Calculated properties

NiSb$_{2}$(110) (Pnnm) deposited on ZnGeAs$_{2}$(110) (I-42d) by r2SCAN+rVV10 with HSE06 band edges (remark: this method failed a lab check: a barrier's change between two metals on one substrate) -> Φ$_{Bn}$ 0.662 eV, Φ$_{Bp}$ 0.359 eV
SrSb$_{2}$O$_{6}$(10-12) (P-31m) deposited on ZrO$_{2}$(110) (Fm-3m) by r2SCAN+rVV10 -> interfacial work of separation 2.19 J/m², minimum atom–atom distance between film and substrate 1.97 Å, interface dipole Δ 1.35 eV
ScPt(110) (Pm-3m) deposited on RbHgF$_{3}$(100) (Pm-3m), fit 2 by r2SCAN+rVV10 -> minimum atom–atom distance between film and substrate 1.86 Å, interface dipole Δ -0.859 eV
Fm-3m TaC(100) on I-42m V3S(110) by r2SCAN+rVV10 -> interfacial work of separation 3.90 J/m², minimum atom–atom distance between film and substrate 1.99 Å, Φ(TaC) − Φ(V$_{3}$S) 0.0451 eV
MnO$_{2}$(100) (P4$_{2}$/mnm) deposited on PbS(100) (Fm-3m) by r2SCAN+rVV10 -> interfacial work of separation 0.912 J/m², minimum atom–atom distance between film and substrate 2.37 Å, interface dipole Δ 2.45 eV
Ni$_{2}$Si/ZnS(110) contact by r2SCAN meta-GGA -> interface energy E$_{int}$ 1.26 J/m²
NbIr(101) (P4/mmm) deposited on LaSb(100) (Fm-3m) by r2SCAN+rVV10 -> interfacial work of separation 2.33 J/m², minimum atom–atom distance between film and substrate 2.80 Å, Φ(NbIr) − Φ(LaSb) 0.392 eV
R3m InSe(0001) on Pnma Ca3SiO(110) by r2SCAN+rVV10 with HSE06 band edges -> E$_{v}$(InSe) - E$_{v}$(Ca$_{3}$SiO) -1.12 eV, E$_{c}$(InSe) - E$_{c}$(Ca$_{3}$SiO) -0.549 eV
TiN(001) coating on SrO(110) by r2SCAN+rVV10 with HSE06 band edges -> Φ$_{Bn}$ 0.557 eV
Bi$_{3}$Co/a-ZrO$_{2}$ by r2SCAN meta-GGA (remark: a learned potential made the glass) -> work function Φ of the detached electrode 4.05 eV, W$_{sep}$ (unrelaxed) 0.161 J/m²
W(110) (Im-3m) deposited on GdTaO$_{4}$(001) (P2/c), fit 4 by r2SCAN+rVV10 -> minimum atom–atom distance between film and substrate 1.98 Å, interface dipole Δ 0.532 eV
Fm-3m NdS(100) on F-43m BN(100) by r2SCAN+rVV10 -> minimum atom–atom distance between film and substrate 2.29 Å, interface dipole Δ -4.39 eV
ZrO$_{2}$(111) (Fm-3m) grown on InI(001) (Cmcm) by r2SCAN+rVV10 with HSE06 band edges -> E$_{v}$(ZrO$_{2}$) - E$_{v}$(InI) -3.06 eV, E$_{c}$(ZrO$_{2}$) - E$_{c}$(InI) 0.517 eV
HfZrO$_{4}$(10-2) (P2$_{1}$) [ferroelectric hafnia (210)] deposited on GaN(11-20) (P6$_{3}$mc) by r2SCAN+rVV10 -> interfacial work of separation 1.63 J/m², minimum atom–atom distance between film and substrate 1.91 Å, interface dipole Δ -0.364 eV
Al(100) (Fm-3m) deposited on BiOBr(001) (P4/nmm) by r2SCAN+rVV10 with HSE06 band edges (remark: this method failed a lab check: a barrier's change between two metals on one substrate) -> Φ$_{Bn}$ -0.312 eV, Φ$_{Bp}$ 3.11 eV
I-42d CuPN2(100) on R-3m Sb2Te3(0001) by r2SCAN+rVV10 with HSE06 band edges -> E$_{v}$(CuPN$_{2}$) - E$_{v}$(Sb$_{2}$Te$_{3}$) -1.07 eV, E$_{c}$(CuPN$_{2}$) - E$_{c}$(Sb$_{2}$Te$_{3}$) 2.00 eV